Computed values

1. CH2NH adsorbed on the Al-terminated Al3Ti(110) surface: detailed balance with unit sticking on RPBE//rev-vdW-DF2 (remark: the same calculation in rev-vdW-DF2 missed its lab check on binding energies) log10 k_des(200 °C) in s⁻¹ 9.8, log10 k_des(300 °C) in s⁻¹ 11.2, log10 k_des(400 °C) in s⁻¹ 12.1
2. AlH(CH3)Cl adsorbed on Al-terminated γ-TiAl(110): detailed balance with unit sticking on RPBE//rev-vdW-DF2 (remark: the same calculation in rev-vdW-DF2 missed its lab check on binding energies) log10 k_des(200 °C) in s⁻¹ 5.7, log10 k_des(300 °C) in s⁻¹ 7.7, log10 k_des(400 °C) in s⁻¹ 9.1
3. IrF4 on Ir(111): detailed balance with unit sticking on RPBE//rev-vdW-DF2 (remark: the same calculation in rev-vdW-DF2 missed its lab check on binding energies) log10 k_des(200 °C) in s⁻¹ 3.9, log10 k_des(300 °C) in s⁻¹ 6.1, log10 k_des(400 °C) in s⁻¹ 7.7
4. surface-bound CH3NCH2 on (001)-oriented, Mo/N-terminated beta-phase Mo2N: detailed balance with unit sticking on r²SCAN+rVV10//rev-vdW-DF2 (remark: the same calculation in rev-vdW-DF2 missed its lab check on binding energies) log10 k_des(200 °C) in s⁻¹ -10.3, log10 k_des(300 °C) in s⁻¹ -5.4, log10 k_des(400 °C) in s⁻¹ -1.9
5. N2H4 on Mo(321): detailed balance with unit sticking on RPBE//rev-vdW-DF2 (remark: the same calculation in rev-vdW-DF2 missed its lab check on binding energies) log10 k_des(200 °C) in s⁻¹ 5.5, log10 k_des(300 °C) in s⁻¹ 7.5, log10 k_des(400 °C) in s⁻¹ 8.8
6. MoCl3/MoSi2(10-11) (hexagonal phase, Si termination): detailed balance with unit sticking on RPBE//rev-vdW-DF2 (remark: the same calculation in rev-vdW-DF2 missed its lab check on binding energies; the surface itself rearranges; some starts fell apart, so it may be short-lived) log10 k_des(200 °C) in s⁻¹ -2.5, log10 k_des(300 °C) in s⁻¹ 1.1, log10 k_des(400 °C) in s⁻¹ 3.7
7. atomic I adsorbate/Rh(111) system: detailed balance with unit sticking on r²SCAN+rVV10//rev-vdW-DF2 (remark: the same calculation in rev-vdW-DF2 missed its lab check on binding energies; the slab's lower magnetic state isn't used) log10 k_des(200 °C) in s⁻¹ -23.9, log10 k_des(300 °C) in s⁻¹ -17.2, log10 k_des(400 °C) in s⁻¹ -12.6
8. NbH3Cp2 adsorbed on Si-terminated NbSi2(10-12): detailed balance with unit sticking on rev-vdW-DF2 (remark: this method missed its lab check on binding energies) log10 k_des(200 °C) in s⁻¹ 2.1, log10 k_des(300 °C) in s⁻¹ 4.8, log10 k_des(400 °C) in s⁻¹ 6.6
9. AlCl adsorbed on W(110): detailed balance with unit sticking on optB88-vdW//rev-vdW-DF2 (remark: the same calculation in rev-vdW-DF2 missed its lab check on binding energies) log10 k_des(200 °C) in s⁻¹ -12.9, log10 k_des(300 °C) in s⁻¹ -8.0, log10 k_des(400 °C) in s⁻¹ -4.5
10. cyclopentadienyl complex [AlCp(CH3CH(CH2)CH3)2] on the (Al,Ir)-terminated IrAl(110) facet: detailed balance with unit sticking on rev-vdW-DF2 (remark: this method missed its lab check on binding energies) log10 k_des(200 °C) in s⁻¹ -13.3, log10 k_des(300 °C) in s⁻¹ -7.2, log10 k_des(400 °C) in s⁻¹ -3.0
11. cyclo[C(CH2CH3)CH2CH2CHCHCH] adsorbed on Ru(10-11): detailed balance with unit sticking on RPBE//rev-vdW-DF2 (remark: the same calculation in rev-vdW-DF2 missed its lab check on binding energies) log10 k_des(200 °C) in s⁻¹ 9.6, log10 k_des(300 °C) in s⁻¹ 11.2, log10 k_des(400 °C) in s⁻¹ 12.3
12. NH3 adsorbed on Co/Si-terminated CoSi(100): detailed balance with unit sticking on optB88-vdW//rev-vdW-DF2 (remark: the same calculation in rev-vdW-DF2 missed its lab check on binding energies) log10 k_des(200 °C) in s⁻¹ 4.0, log10 k_des(300 °C) in s⁻¹ 6.0, log10 k_des(400 °C) in s⁻¹ 7.4
13. PF3 on Co/Si-terminated CoSi2(110): detailed balance with unit sticking on r²SCAN+rVV10//rev-vdW-DF2 (remark: the same calculation in rev-vdW-DF2 missed its lab check on binding energies) log10 k_des(200 °C) in s⁻¹ -1.5, log10 k_des(300 °C) in s⁻¹ 1.6, log10 k_des(400 °C) in s⁻¹ 3.8
14. CH2CO adsorbed on Si-terminated MnP-type RhSi(011) (axes b < a < c): detailed balance with unit sticking on optB88-vdW//rev-vdW-DF2 (remark: the same calculation in rev-vdW-DF2 missed its lab check on binding energies) log10 k_des(200 °C) in s⁻¹ 1.7, log10 k_des(300 °C) in s⁻¹ 4.6, log10 k_des(400 °C) in s⁻¹ 6.6
15. SiF4 adsorbed on the Si-terminated Mo3Si(110) surface: detailed balance with unit sticking on r²SCAN+rVV10//rev-vdW-DF2 (remark: the same calculation in rev-vdW-DF2 missed its lab check on binding energies) log10 k_des(200 °C) in s⁻¹ 12.4, log10 k_des(300 °C) in s⁻¹ 12.7, log10 k_des(400 °C) in s⁻¹ 12.9
16. adsorbed HCN on the Si termination of C49-TiSi2(021) (indexed with a < c < b): detailed balance with unit sticking on RPBE//rev-vdW-DF2 (remark: the same calculation in rev-vdW-DF2 missed its lab check on binding energies) log10 k_des(200 °C) in s⁻¹ 5.8, log10 k_des(300 °C) in s⁻¹ 7.8, log10 k_des(400 °C) in s⁻¹ 9.2
17. Al(N(CH3)2)F2 adsorbed on Al-terminated Al3Ta(110): detailed balance with unit sticking on rev-vdW-DF2 (remark: this method missed its lab check on binding energies) log10 k_des(200 °C) in s⁻¹ -10.2, log10 k_des(300 °C) in s⁻¹ -5.2, log10 k_des(400 °C) in s⁻¹ -1.8
18. AlH2I on Al/Rh-terminated RhAl(110): detailed balance with unit sticking on optB88-vdW//rev-vdW-DF2 (remark: the same calculation in rev-vdW-DF2 missed its lab check on binding energies; a bond is so stretched that an adsorbate may be little more than its pieces; some starts fell apart, so it may be short-lived) log10 k_des(200 °C) in s⁻¹ -15.3, log10 k_des(300 °C) in s⁻¹ -9.8, log10 k_des(400 °C) in s⁻¹ -6.0
19. W(CH3)6 adsorbed on Si-terminated t-WSi2(112): detailed balance with unit sticking on rev-vdW-DF2 (remark: this method missed its lab check on binding energies) log10 k_des(200 °C) in s⁻¹ 10.8, log10 k_des(300 °C) in s⁻¹ 11.8, log10 k_des(400 °C) in s⁻¹ 12.4
20. Ru(acac)3 adsorbed on Ru/Si-terminated CsCl-type RuSi(110), acac: acetylacetonate: detailed balance with unit sticking on rev-vdW-DF2 (remark: this method missed its lab check on binding energies) log10 k_des(200 °C) in s⁻¹ 10.1, log10 k_des(300 °C) in s⁻¹ 12.3, log10 k_des(400 °C) in s⁻¹ 13.9
21. AlCpCl2 adsorbed on Al/Co-terminated CoAl(110): detailed balance with unit sticking on RPBE//rev-vdW-DF2 (remark: the same calculation in rev-vdW-DF2 missed its lab check on binding energies) log10 k_des(200 °C) in s⁻¹ 5.4, log10 k_des(300 °C) in s⁻¹ 7.8, log10 k_des(400 °C) in s⁻¹ 9.4
22. ring fragment cyclo[CH2CH2CH2CH2CH2] adsorbed on the Si-terminated NiSi2(111) facet: detailed balance with unit sticking on rev-vdW-DF2 (remark: this method missed its lab check on binding energies) log10 k_des(200 °C) in s⁻¹ 12.0, log10 k_des(300 °C) in s⁻¹ 12.6, log10 k_des(400 °C) in s⁻¹ 13.0
23. adsorbed CO2 on the Ni-terminated (100) surface of δ-Ni2Si (axis convention b < a < c): detailed balance with unit sticking on optB88-vdW//rev-vdW-DF2 (remark: the same calculation in rev-vdW-DF2 missed its lab check on binding energies) log10 k_des(200 °C) in s⁻¹ 12.1, log10 k_des(300 °C) in s⁻¹ 12.7, log10 k_des(400 °C) in s⁻¹ 13.1
24. cyclopentadienyl complex [AlCp(N(CH3)2)2] on the (Al,Ni)-terminated NiAl(110) facet: detailed balance with unit sticking on r²SCAN+rVV10//rev-vdW-DF2 (remark: the same calculation in rev-vdW-DF2 missed its lab check on binding energies) log10 k_des(200 °C) in s⁻¹ -6.7, log10 k_des(300 °C) in s⁻¹ -1.9, log10 k_des(400 °C) in s⁻¹ 1.4